amorphous InGaZnO4 generated with a cooling rate of 270 K/ps, O atom (bonded to 1 Ga and 3 Zn at 1.95 to 2.15 Å), defect-free, quenched sample 5 / r2SCAN with semicore states (remark: such values missed their lab check; a learned potential made the glass) / ¹⁷O QCC (C_Q): -3.24 MHz